Computed values

| formula | system | method | remark | result |
|---|---|---|---|---|
| perovskite SrTiO3 with 1 Hf for Ti in 4 formula units | (001) film at +3% biaxial strain, space group P2, pseudocubic axes a ≤ b, single domain at 0 K and fixed strain | r2SCAN+rVV10 with PBEsol's Born charges and ε∞ | this method missed its lab check; for one orientation of the dopants; the cell is polar, so this may be a frozen ferroelectric's response; omits the quantum motion that keeps real SrTiO3 non-polar | ΔD/(ε0 ΔE) normal to the film between E = ±1 MV/cm 99.9; induced out-of-plane polarisation at a field of 1 MV/cm 8.75 μC/cm²; stored energy density U (E = 1 MV/cm, out of plane) 3.55 J/cm³ |
| perovskite-structured SrSnO3 | coherent (110) layer, biaxial misfit strain um = -2%, single Pnma domain, pseudo-cubic axes ordered a ≤ b, strain-clamped response at 0 K | r2SCAN+rVV10 with PBEsol's Born charges and ε∞ | not checked against measurements | ΔD/(ε0 ΔE) normal to the film between E = ±1 MV/cm 16.0; induced out-of-plane polarisation at a field of 1 MV/cm 1.33 μC/cm²; stored energy density U (E = 1 MV/cm, out of plane) 0.68 J/cm³ |
| perovskite NdInO3 | stress-free, space group Pnma, pseudocubic axes a ≤ b ≤ c, single domain at 0 K and fixed strain | DFT (LDA) | not checked against measurements | dielectric constant along a between fields of ±1 MV/cm 23.8; polarization change ΔP along a under an applied field of 1 MV/cm 2.02 μC/cm²; stored energy density at 1 MV/cm along a 1.00 J/cm³ |
| TiO2 in the rutile structure with N on 1 of the O sites and H on 1 of the interstitial sites in 8 formula units | lowest-energy ordering found, stress-free Cm structure, ideal rutile setting with a ≤ b, clamped single-domain response at 0 K | r2SCAN+rVV10 with PBEsol's Born charges and ε∞ | this method missed its lab check; undoped rutile TiO2 comes out much too soft | c-axis relative permittivity between −1 and +1 MV/cm 252; induced polarization ΔPc (E ∥ c, 1 MV/cm) 22.20 μC/cm²; charged energy density for a c-axis field of 1 MV/cm 10.35 J/cm³ |
| TiO2 (structure type: anatase) | (112)-oriented film under 0% biaxial strain, space group I41/amd, axes of the ideal anatase cell with a ≤ b, single domain, 0 K, constant strain | DFT (LDA) | the same calculation in r2SCAN+rVV10 missed its lab check | ΔD/(ε0 ΔE) normal to the film between E = ±1 MV/cm 46.8; induced out-of-plane polarisation at a field of 1 MV/cm 4.06 μC/cm²; stored energy density U (E = 1 MV/cm, out of plane) 2.02 J/cm³ |
| anatase cell of 8 TiO2 units with 1 of its titanium atoms replaced by tin | single-domain P-42m phase at 0 K, (101) thin film with 0% in-plane biaxial strain, axes as in undistorted anatase, strain held fixed | r2SCAN+rVV10 with PBEsol's Born charges and ε∞ | this method missed its lab check | ΔD/(ε0 ΔE) normal to the film between E = ±1 MV/cm 50.6; out-of-plane induced polarization at 1 MV/cm (stiffer sense) 4.33 μC/cm²; energy density ∫E dP on charging to 1 MV/cm in the stiffer of the two out-of-plane directions 2.14 J/cm³ |
| anatase TiO2 supercell of 16 formula units with 1 Sc and 1 Ta substituting for Ti | lowest arrangement found, stress-free, space group Pmm2, the ideal anatase cell's axes a ≤ b, single domain at 0 K and fixed strain | r2SCAN+rVV10 with PBEsol's Born charges and ε∞ | this method missed its lab check | dielectric constant along a between fields of ±1 MV/cm 64.8; polarization change ΔP along a under an applied field of 1 MV/cm 5.65 μC/cm²; stored energy density at 1 MV/cm along a 2.69 J/cm³ |
| anatase cell of 8 TiO2 units with 1 of its titanium atoms replaced by carbon | stress-free, space group P1, the ideal anatase cell's axes a ≤ b, single domain at 0 K and fixed strain | DFT (LDA) | the same calculation in r2SCAN+rVV10 missed its lab check; the cell is polar, so this may be a frozen ferroelectric's response | effective k value along b over ±1 MV/cm 37.7; ΔPb at 1 MV/cm (stiffer polarity) 3.15 μC/cm²; stored energy density ∫E dP from 0 to 1 MV/cm along b, on the stiffer side of the P–E curve 1.55 J/cm³; b-axis polarisation at 1 MV/cm relative to zero field (softer sense) 3.34 μC/cm²; ESD at 1 MV/cm along b (softer bias polarity) 1.67 J/cm³ |
| Ruddlesden-Popper Sr3Ti2O7 with 2 Ti replaced by Sn per 2 formula units | lowest arrangement found, stress-free, space group P21/m, the ideal Ruddlesden-Popper cell's axes a ≤ b, single domain at 0 K and fixed strain | DFT (PBEsol) | the same calculation in r2SCAN+rVV10 missed its lab check | effective k value along b over ±1 MV/cm 32.3; induced dielectric polarization P_ind (E ∥ b, 1 MV/cm) 2.77 μC/cm²; dielectric energy density at an applied field of 1 MV/cm in the b direction 1.38 J/cm³ |
| anatase cell of 12 TiO2 units in which aluminum replaces 4 of the titanium atoms and 2 oxygen atoms are missing | energetically most favorable arrangement found, stress-free cell (C2/c), referred to ideal anatase axes with a ≤ b, mechanically clamped single-domain response at 0 K | DFT (PBEsol) | the same calculation in r2SCAN+rVV10 missed its lab check | effective k value along b over ±1 MV/cm 19.7; induced dielectric polarization P_ind (E ∥ b, 1 MV/cm) 1.66 μC/cm²; dielectric energy density at an applied field of 1 MV/cm in the b direction 0.83 J/cm³ |
| anatase TiO2 with 1 Zr for Ti in 8 formula units | (001) film at +2% biaxial strain, space group P2, the ideal anatase cell's axes a ≤ b, single domain at 0 K and fixed strain | DFT (PBEsol) | the same calculation in r2SCAN+rVV10 missed its lab check; the cell is polar, so this may be a frozen ferroelectric's response | ΔD/(ε0 ΔE) normal to the film between E = ±1 MV/cm 35.4; induced out-of-plane polarisation at a field of 1 MV/cm 3.05 μC/cm²; stored energy density U (E = 1 MV/cm, out of plane) 1.52 J/cm³ |
| perovskite BaTiO3 with 2 substitutional Ta_Ti and 1 V_Ba in 8 formula units | minimum-energy arrangement among those tried, cell and ions relaxed to zero stress, Cm, pseudocubic directions a ≤ b ≤ c, single-domain state, fixed cell, 0 K | DFT (LDA) | the same calculation in r2SCAN+rVV10 missed its lab check; seems to include a switch that may be irreversible; the cell is polar, so this may be a frozen ferroelectric's response | effective k value along b over ±1 MV/cm 194; ΔPb at 1 MV/cm (stiffer polarity) 6.66 μC/cm²; stored energy density ∫E dP from 0 to 1 MV/cm along b, on the stiffer side of the P–E curve 3.07 J/cm³; b-axis polarisation at 1 MV/cm relative to zero field (softer sense) 27.55 μC/cm²; ESD at 1 MV/cm along b (softer bias polarity) 5.88 J/cm³ |
| anatase TiO2 supercell of 8 formula units with 1 Gd and 1 Ta substituting for Ti | lowest-energy configuration in the search, zero-stress geometry, symmetry P1, a ≤ b along the parent anatase axes, single-domain crystal at constant strain, 0 K | DFT (LDA) | the same calculation in r2SCAN+rVV10 missed its lab check; the cell is polar, so this may be a frozen ferroelectric's response | effective k value along b over ±1 MV/cm 69.1; ΔPb at 1 MV/cm (stiffer polarity) 5.94 μC/cm²; stored energy density ∫E dP from 0 to 1 MV/cm along b, on the stiffer side of the P–E curve 2.65 J/cm³; b-axis polarisation at 1 MV/cm relative to zero field (softer sense) 6.12 μC/cm²; ESD at 1 MV/cm along b (softer bias polarity) 2.76 J/cm³ |
| perovskite CaHfO3 | (110) film at -2% biaxial strain, space group Pnma, pseudocubic axes a ≤ b, single domain at 0 K and fixed strain | DFT (LDA) | not checked against measurements | ΔD/(ε0 ΔE) normal to the film between E = ±1 MV/cm 23.9; induced out-of-plane polarisation at a field of 1 MV/cm 2.02 μC/cm²; stored energy density U (E = 1 MV/cm, out of plane) 1.01 J/cm³ |
| layered Ruddlesden-Popper perovskite Ca3Ti2O7 | (001) film at +2% biaxial strain, space group Cmc21, the ideal Ruddlesden-Popper cell's axes a ≤ b, single domain at 0 K and fixed strain | DFT (PBEsol) | the same calculation in r2SCAN+rVV10 missed its lab check; the cell is polar, so this may be a frozen ferroelectric's response | ΔD/(ε0 ΔE) normal to the film between E = ±1 MV/cm 23.2; induced out-of-plane polarisation at a field of 1 MV/cm 1.97 μC/cm²; stored energy density U (E = 1 MV/cm, out of plane) 0.99 J/cm³ |
| perovskite-structured BiAlO3 | sp. gr. R3c, zero-stress lattice held fixed, one domain at 0 K, pseudocubic a, b, c from shortest to longest | r2SCAN+rVV10 with PBEsol's Born charges and ε∞ | not checked against measurements; the cell is polar, so this may be a frozen ferroelectric's response | effective k value along b over ±1 MV/cm 54.7; ΔPb at 1 MV/cm (stiffer polarity) 4.29 μC/cm²; stored energy density ∫E dP from 0 to 1 MV/cm along b, on the stiffer side of the P–E curve 2.04 J/cm³; b-axis polarisation at 1 MV/cm relative to zero field (softer sense) 5.21 μC/cm²; ESD at 1 MV/cm along b (softer bias polarity) 2.75 J/cm³ |
| anatase cell of 16 TiO2 units with 1 of its titanium atoms replaced by tin | stress-free, space group P-4m2, the ideal anatase cell's axes a ≤ b, single domain at 0 K and fixed strain | DFT (LDA) | the same calculation in r2SCAN+rVV10 missed its lab check | effective k value along b over ±1 MV/cm 50.8; induced dielectric polarization P_ind (E ∥ b, 1 MV/cm) 4.41 μC/cm²; dielectric energy density at an applied field of 1 MV/cm in the b direction 2.20 J/cm³ |
| perovskite SrTiO3 with 1 substitutional W_Ti and 1 V_Sr in 4 formula units | most favorable arrangement found, cell and ions relaxed, space group P1, pseudo-cubic axes with a ≤ b ≤ c, monodomain fixed-strain response at 0 K | DFT (PBEsol) | the same calculation in r2SCAN+rVV10 missed its lab check; the cell is polar, so this may be a frozen ferroelectric's response; omits the quantum motion that keeps real SrTiO3 non-polar | dielectric constant along a between fields of ±1 MV/cm 169; electric-field-induced polarisation at 1 MV/cm along the stiffer of the ±a directions 12.32 μC/cm²; stored energy density ∫E dP from 0 to 1 MV/cm along a, in the stiffer sense 5.19 J/cm³; electric-field-induced polarisation at 1 MV/cm along the softer of the ±a directions 17.39 μC/cm²; energy storage density at 1 MV/cm along the a axis, in the softer sense 7.36 J/cm³ |
| layered Ruddlesden-Popper perovskite Ca2ZrO4 | (001) film at +2% biaxial strain, space group Pbca, the ideal Ruddlesden-Popper cell's axes a ≤ b, single domain at 0 K and fixed strain | DFT (LDA) | not checked against measurements | ΔD/(ε0 ΔE) normal to the film between E = ±1 MV/cm 14.0; induced out-of-plane polarisation at a field of 1 MV/cm 1.15 μC/cm²; stored energy density U (E = 1 MV/cm, out of plane) 0.57 J/cm³ |
| rutile TiO2 with 1 Y for Ti and 1 F for O in 8 formula units | lowest arrangement found, stress-free, space group Cm, the ideal rutile cell's axes a ≤ b, single domain at 0 K and fixed strain | r2SCAN+rVV10 with PBEsol's Born charges and ε∞ | this method missed its lab check; undoped rutile TiO2 comes out much too soft | c-axis relative permittivity between −1 and +1 MV/cm 62.2; induced polarization at 1 MV/cm in the stiffer direction along the c axis 5.40 μC/cm²; volumetric energy density stored at a c-axis bias of 1 MV/cm of the stiffer polarity 2.68 J/cm³; induced polarization at 1 MV/cm in the softer direction along the c axis 5.43 μC/cm²; c-axis energy storage density (ESD) at 1 MV/cm for the softer polarity 2.69 J/cm³ |
| anatase TiO2 with 2 Y for Ti and 2 F for O in 8 formula units | lowest arrangement found, stress-free, space group P-1, the ideal anatase cell's axes a ≤ b, single domain at 0 K and fixed strain | DFT (PBEsol) | the same calculation in r2SCAN+rVV10 missed its lab check; the anatase cell is partly reconstructed | effective k value along b over ±1 MV/cm 61.1; induced dielectric polarization P_ind (E ∥ b, 1 MV/cm) 5.32 μC/cm²; dielectric energy density at an applied field of 1 MV/cm in the b direction 2.59 J/cm³ |
| layered Ruddlesden-Popper perovskite Sr4Ti3O10 | (001) film at -1% biaxial strain, space group Cmce, the ideal Ruddlesden-Popper cell's axes a ≤ b, single domain at 0 K and fixed strain | DFT (PBEsol) | the same calculation in r2SCAN+rVV10 missed its lab check | ΔD/(ε0 ΔE) normal to the film between E = ±1 MV/cm 45.6; induced out-of-plane polarisation at a field of 1 MV/cm 3.95 μC/cm²; stored energy density U (E = 1 MV/cm, out of plane) 1.97 J/cm³ |
| perovskite SrZrO3 with 4 Ca for Sr in 8 formula units | one quasi-random cell, stress-free, space group Pm, pseudocubic axes a ≤ b ≤ c, single domain at 0 K and fixed strain | r2SCAN+rVV10 with PBEsol's Born charges and ε∞ | not checked against measurements; the perovskite cell's tilts and polarity may come from its cation order; the cell is polar, so this may be a frozen ferroelectric's response | dielectric constant along a between fields of ±1 MV/cm 42.8; polarization change ΔP along a under an applied field of 1 MV/cm 3.70 μC/cm²; stored energy density at 1 MV/cm along a 1.83 J/cm³ |
| TiO2 in the rutile structure | (101) film strained 25% of the way to the lattice of WO2, space group P1, the ideal rutile cell's axes, single domain at 0 K and fixed strain | DFT (PBEsol) | the same calculation in r2SCAN+rVV10 missed its lab check; its symmetry isn't settled; undoped rutile TiO2 comes out much too soft | ΔD/(ε0 ΔE) normal to the film between E = ±1 MV/cm 409; out-of-plane induced polarization at 1 MV/cm (stiffer sense) 35.90 μC/cm²; energy density ∫E dP on charging to 1 MV/cm in the stiffer of the two out-of-plane directions 12.57 J/cm³ |
| perovskite-phase SrTiO3 with Sn occupying 6 of the Ti sites in 8 formula units | single stress-free SQS, space group P21, pseudocubic axes a ≤ b ≤ c, single-domain response at 0 K and constant strain | DFT (LDA) | not checked against measurements; omits the quantum motion that keeps real SrTiO3 non-polar | dielectric constant along a between fields of ±1 MV/cm 23.3; polarization change ΔP along a under an applied field of 1 MV/cm 1.97 μC/cm²; stored energy density at 1 MV/cm along a 0.99 J/cm³ |
| superlattice built from repeated rutile TiO2/SnO2 (100) bilayers | 3 and 3 cation planes in turn, stress-free, space group P2, the ideal rutile cell's axes, single domain at 0 K and fixed strain | DFT (PBEsol) | the same calculation in r2SCAN+rVV10 missed its lab check; the cell is polar, so this may be a frozen ferroelectric's response; undoped rutile TiO2 comes out much too soft | out-of-plane dielectric constant between fields of ±1 MV/cm 21.8; field-induced out-of-plane polarization at 1 MV/cm 1.85 μC/cm²; energy stored per unit volume at 1 MV/cm along the layer normal 0.92 J/cm³ |
| TiO2 rutile with mixed substitutional and interstitial Sc doping (3 Ti-site Sc and 1 Sc_i per 12 f.u.) | configuration: lowest energy found, geometry: stress-free, space group: P1, axes: ideal rutile with a ≤ b, single domain, 0 K, fixed strain | DFT (LDA) | the same calculation in r2SCAN+rVV10 missed its lab check; the rutile cell can't hold a distortion that may lower it; undoped rutile TiO2 comes out much too soft | c-axis relative permittivity between −1 and +1 MV/cm 62.6; induced polarization at 1 MV/cm in the stiffer direction along the c axis 4.97 μC/cm²; volumetric energy density stored at a c-axis bias of 1 MV/cm of the stiffer polarity 2.43 J/cm³; induced polarization at 1 MV/cm in the softer direction along the c axis 5.93 μC/cm²; c-axis energy storage density (ESD) at 1 MV/cm for the softer polarity 3.09 J/cm³ |
| anatase TiO2 supercell of 8 formula units with 4 In and 4 Ta substituting for Ti | energetically most favorable arrangement found, stress-free cell (P2/c), referred to ideal anatase axes with a ≤ b, mechanically clamped single-domain response at 0 K | r2SCAN+rVV10 with PBEsol's Born charges and ε∞ | this method missed its lab check | effective k value along b over ±1 MV/cm 12.2; induced dielectric polarization P_ind (E ∥ b, 1 MV/cm) 1.00 μC/cm²; dielectric energy density at an applied field of 1 MV/cm in the b direction 0.50 J/cm³ |
| perovskite-phase SrTiO3 with Ca occupying 4 of the Sr sites in 8 formula units | one quasi-random cell, (001) film at +2% biaxial strain, space group Pm, pseudocubic axes a ≤ b, single domain at 0 K and fixed strain | DFT (PBEsol) | the same calculation in r2SCAN+rVV10 missed its lab check; the perovskite cell's tilts and polarity may come from its cation order; for one orientation of the dopants; the cell is polar, so this may be a frozen ferroelectric's response; omits the quantum motion that keeps real SrTiO3 non-polar | ΔD/(ε0 ΔE) normal to the film between E = ±1 MV/cm 64.1; induced out-of-plane polarisation at a field of 1 MV/cm 5.58 μC/cm²; stored energy density U (E = 1 MV/cm, out of plane) 2.79 J/cm³ |
| anatase-phase TiO2 with 1 Pb substituted for Ti and 1 O atom removed in a cell of 12 formula units | lowest-energy configuration in the search, zero-stress geometry, symmetry P1, a ≤ b along the parent anatase axes, single-domain crystal at constant strain, 0 K | DFT (LDA) | the same calculation in r2SCAN+rVV10 missed its lab check; the anatase cell is partly reconstructed | effective k value along b over ±1 MV/cm 39.6; ΔPb at 1 MV/cm (stiffer polarity) 3.39 μC/cm²; stored energy density ∫E dP from 0 to 1 MV/cm along b, on the stiffer side of the P–E curve 1.69 J/cm³; b-axis polarisation at 1 MV/cm relative to zero field (softer sense) 3.45 μC/cm²; ESD at 1 MV/cm along b (softer bias polarity) 1.74 J/cm³ |
| perovskite LaScO3 | (110) film at -2% biaxial strain, space group Pnma, pseudocubic axes a ≤ b, single domain at 0 K and fixed strain | DFT (LDA) | not checked against measurements | ΔD/(ε0 ΔE) normal to the film between E = ±1 MV/cm 27.2; induced out-of-plane polarisation at a field of 1 MV/cm 2.32 μC/cm²; stored energy density U (E = 1 MV/cm, out of plane) 1.17 J/cm³ |
| anatase TiO2 with 1 Si for Ti in 8 formula units | (101) film at 0% biaxial strain, space group P-42m, the ideal anatase cell's axes, single domain at 0 K and fixed strain | DFT (LDA) | the same calculation in r2SCAN+rVV10 missed its lab check | ΔD/(ε0 ΔE) normal to the film between E = ±1 MV/cm 37.2; out-of-plane induced polarization at 1 MV/cm (stiffer sense) 3.20 μC/cm²; energy density ∫E dP on charging to 1 MV/cm in the stiffer of the two out-of-plane directions 1.59 J/cm³ |